Computed values

## Ta₃Re [#71]
r²SCAN results
V/N: 17.0 Å^3/atom

## Nb3Cl7 [Cmce]
r²SCAN+rVV10 results
total magnetic moment per atom: 0.00 μB/atom